MnAl2Te4 in I-42m
functional: r2SCAN+rVV10
hole effective mass in the ab plane: 0.96 m₀
hole effective mass along the c axis: 1.1 m₀

ordered AgBr<sub>0.75</sub>Cl<sub>0.25</sub> in Pmmn
functional: r2SCAN+rVV10
effective hole mass parallel to a: 0.40 m₀
hole effective mass along the c axis: 3.6 m₀
effective mass of holes in the b direction: 5.9 m₀

CoCeRb<sub>2</sub>O<sub>4</sub> in I-4
functional: r2SCAN+U
hole effective mass in the ab plane: 6.6 m₀
hole effective mass along the c axis: 7.8 m₀

ScLaS<sub>3</sub> in Pnma
functional: r²SCAN
effective mass of holes in the b direction: 0.43 m₀
effective hole mass parallel to a: 0.44 m₀
hole effective mass along the c axis: 1.7 m₀